## tetragonal Fe$_{4}$Pd$_{5}$ (I4/mmm)
r²SCAN, from the optical spectrum results
free-carrier plasma energy: 5.71 eV

## hexagonal HfSn$_{2}$ (P6/mmm)
r²SCAN+rVV10 results
magnetic moment per atom: 0.00 Bohr magnetons per atom

## epsilon-silver vanadium oxide
DFT-r2SCAN results
electronic part of the relative permittivity at the r²SCAN level: 6.59

## TiTa3 (Fm-3m)
r²SCAN, for the best-conducting or the mean polarisation results
remark: above a zero of ε1 at 2.08 eV that is too damped to count
lowest plasmon energy for the most conductive or the average polarisation: 13.82 eV

## monoclinic Cl$_{2}$DyH (P2$_{1}$/m)
DFT-HSE06 results
remark: 4f levels left out
computed lowest direct bandgap: 4.46 eV
computed E$_{g}$ (with SOC): 4.32 eV

## rhombohedral barium orthoarsenate (R$\bar{3}$m)
Boltzmann equation in r²SCAN results
r2SCAN coherence fraction κ$_{C}$/(κ$_{P}$ + κ$_{C}$) at 300 K: 18.32 %
anisotropy factor κ$_{lat}$(max)/κ$_{lat}$(min) at T = 300 K from the BTE with the r2SCAN meta-GGA: 1.25
lattice contribution to the thermal conductivity along the least conducting axis at 300 K, calculated by solving the BTE with the r²SCAN functional: 1.37 W/mK
average frequency-normalised phonon broadening at 300 K at the r2SCAN level: 4.5 %
average lattice thermal conductivity at 300 K from the Boltzmann transport equation with r2SCAN: 1.48 W/mK

## ScFe2 (Fd-3m), (210) surface
DFT-r2SCAN results
electron work function: 3.59 eV

## LaZnAl3 (I4mm)
r²SCAN with the coupling to phonons results
linear specific heat coefficient γ$_{el}$ (r2SCAN, incl. any SOC correction): 3.73 mJ/(mol K²)